Crystal  Space group  System  Functional  ΔE_hydrolysis (to HF) [eV per H₂O]
CsMgF3  Pm-3m  anion: F  DFT-r2SCAN  0.45
cubic ordered Ge0.0625Si0.9375F4  P-43m  anion: F  rev-vdW-DF2  -0.02